Calculated properties

r²SCAN-L gives tetragonal Ti₃Cu₂Pd (P4/mmm, No. 123) a density of states within about 0.2 eV of the Fermi level of 1.360 states/eV per atom.
vdW-DF-C09 predicts that monoclinic TiRhAu (C2/c, No. 15) (in the unit cell of TiRhCu) has a density of states within about 0.2 eV of the Fermi level of 0.445 states/eV per atom.
r²SCAN+rVV10 predicts that tetragonal NiCo₂Pt (P4/mmm, No. 123) has a density of states within about 0.2 eV of the Fermi level of 0.724 states/eV per atom, a mean Fermi velocity of 4.224 10⁵ m/s, a spin polarisation near the Fermi level of -62.70 % and a largest spin moment on one atom of 2.056 μB.
LAK predicts that tetragonal HfGeN₂O (I4mm, No. 107) (in the unit cell of HfZrN₂O) has a density of states within about 0.2 eV of the Fermi level of 0.045 states/eV per atom.
GAM gives tetragonal Hf₂Ru (P4/mmm, No. 123) (in the unit cell of Ta₂Ru) a density of states within about 0.2 eV of the Fermi level of 0.785 states/eV per atom.
HSE06 gives orthorhombic V₂Cu (Fmmm, No. 69) (in the unit cell of V₂Pd) a density of states within about 0.2 eV of the Fermi level of 0.634 states/eV per atom and a mean Fermi velocity of 4.155 10⁵ m/s.
r²SCAN-L predicts that trigonal Sc₆Sn₂O (P-3m1, No. 164) has a density of states within about 0.2 eV of the Fermi level of 1.218 states/eV per atom.
PBEsol predicts that tetragonal Mg₃Sc₂Ru (P4/mmm, No. 123) has a density of states within about 0.2 eV of the Fermi level of 0.454 states/eV per atom, a shear modulus (Hill average) of 33.32 GPa, a Young's modulus (Hill average) of 83.95 GPa, an elastic constant C11 of 142.0 GPa, an elastic constant C12 of 24.74 GPa and an elastic constant C13 of 43.01 GPa.
HSEsol+SOC gives trigonal Ca₂Au₂PSb (P3m1, No. 156) (pressurized to 3 GPa) a density of states within about 0.2 eV of the Fermi level of 0.015 states/eV per atom.
TM gives tetragonal ScCdAg₂ (P4mm, No. 99) a density of states within about 0.2 eV of the Fermi level of 0.666 states/eV per atom and a mean Fermi velocity of 4.088 10⁵ m/s.
SCAN predicts that hexagonal InRuAs (P-62m, No. 189) (in the unit cell of MgRuAs) has a density of states within about 0.2 eV of the Fermi level of 0.559 states/eV per atom.
HISS gives Zr2VC (P-6m2) a density of states within about 0.2 eV of the Fermi level of 0.593 states/eV per atom.
optPBE-vdW gives monoclinic ordered Sn₀.₅Ge₀.₅ (Cm, No. 8) (in the unit cell of AlGe) a density of states within about 0.2 eV of the Fermi level of 0.447 states/eV per atom and a mean Fermi velocity of 10.88 10⁵ m/s.
HSE06 predicts that orthorhombic WRuIrCo (Pmmm, No. 47) has a density of states within about 0.2 eV of the Fermi level of 0.294 states/eV per atom, a mean Fermi velocity of 6.464 10⁵ m/s, a shear modulus (Hill average) of 218.3 GPa, a Young's modulus (Hill average) of 542.7 GPa, a Poisson's ratio (Hill average) of 0.243 and a longitudinal speed of sound in a polycrystal of 6.168 km/s.
HSE06 predicts that WRh5 (P-62m) has a density of states within about 0.2 eV of the Fermi level of 0.687 states/eV per atom.
v2-sregTM predicts that trigonal In₃NAs₂ (P3m1, No. 156) (uniaxial strain ∥ [0001]: -1.5%) has a density of states within about 0.2 eV of the Fermi level of 0.114 states/eV per atom.
HSEsol+SOC predicts that orthorhombic Ga₂NSb (Pmc2₁, No. 26) (pressurized to 8 GPa) has a density of states within about 0.2 eV of the Fermi level of 0.116 states/eV per atom.
MS-B86bl predicts that hexagonal Co₃Si (P6₃/mmc, No. 194) (uniaxial strain ∥ [0001]: -1.2%) has a density of states within about 0.2 eV of the Fermi level of 0.803 states/eV per atom, an energy relative to the unstrained cell of 2.221 meV/atom and a uniaxial stress, positive in tension of -5.783 GPa.
mBEEF predicts that cubic CuPtSb (F-43m, No. 216) has a density of states within about 0.2 eV of the Fermi level of 0.436 states/eV per atom and a mean Fermi velocity of 9.269 10⁵ m/s.
WC predicts that L12 CrNi₃ (uniaxial strain ∥ [001]: +2%) has a density of states within about 0.2 eV of the Fermi level of 1.182 states/eV per atom, a mean Fermi velocity of 2.050 10⁵ m/s, a spin polarisation near the Fermi level of 77.34 % and a largest spin moment on one atom of 2.299 μB.
PBEsol predicts that epsilon-Au₃In (-1.5% equibiaxial strain in (001)) has a density of states within about 0.2 eV of the Fermi level of 0.293 states/eV per atom, an energy relative to the unstrained cell of 4.449 meV/atom and a mean in-plane stress, positive in tension of -2.510 GPa.
HSE06 gives CoB (Cmcm) (+3.38% shear strain between [010] and [100]) a density of states within about 0.2 eV of the Fermi level of 0.178 states/eV per atom, a mean Fermi velocity of 4.631 10⁵ m/s, an energy relative to the unstrained cell of 4.900 meV/atom and a shear stress of 6.173 GPa.
r2SCAN predicts that cubic TaRhNi₄ (F-43m, No. 216) has a density of states within about 0.2 eV of the Fermi level of 1.030 states/eV per atom.
PBEsol predicts that trigonal TaZr₂S₅Se (P3m1, No. 156) (in the unit cell of TaMo₂S₅Se) has a density of states within about 0.2 eV of the Fermi level of 0.577 states/eV per atom.
PBEsol predicts that orthorhombic Na₂HgBi (Cmcm, No. 63) (in the unit cell of Na₂AuBi) (remark: doubtful) has a density of states within about 0.2 eV of the Fermi level of 0.420 states/eV per atom.
r²SCAN+SOC predicts that hexagonal CrPb₂ (P6₂22, No. 180) (remark: not the ground state) has a density of states within about 0.2 eV of the Fermi level of 0.472 states/eV per atom, a largest spin moment on one atom of 4.200 μB and a largest orbital moment on one atom, in size of 0.011 μB.
rMS-RPBEl predicts that tetragonal NbRu₅Si₄ (P4/mmm, No. 123) has a density of states within about 0.2 eV of the Fermi level of 0.366 states/eV per atom.
LDA (VWN) predicts that hexagonal CaZnGe (P6₃/mmc, No. 194) has a density of states within about 0.2 eV of the Fermi level of 0.208 states/eV per atom.
BLYP gives tetragonal NiAgIn₄ (P4/mmm, No. 123) a density of states within about 0.2 eV of the Fermi level of 0.434 states/eV per atom, a shear modulus (Hill average) of 17.08 GPa, a Young's modulus (Hill average) of 44.91 GPa, an elastic constant C11 of 64.35 GPa, an elastic constant C12 of 31.38 GPa and an elastic constant C13 of 27.61 GPa.
PBEsol gives tetragonal Ba₂ZnAl (P4/mmm, No. 123) a density of states within about 0.2 eV of the Fermi level of 0.734 states/eV per atom, a mean Fermi velocity of 4.282 10⁵ m/s, a shear modulus (Hill average) of 17.36 GPa, a Young's modulus (Hill average) of 42.41 GPa, an elastic constant C11 of 53.84 GPa and an elastic constant C12 of 4.02 GPa.
r2SCAN gives tetragonal BaAuZn₂Sn (I4mm, No. 107) a density of states within about 0.2 eV of the Fermi level of 0.369 states/eV per atom.
SG4 predicts that HfZr3C4 (Cm) (on the lattice of HfZr3B4) has a density of states within about 0.2 eV of the Fermi level of 0.198 states/eV per atom.